Computed values

P4/nmm CaHCl(001) on Fd-3m ZnGa2O4(100) by r²SCAN+rVV10 -> work of separation 0.37 J/m², interface dipole -0.93 eV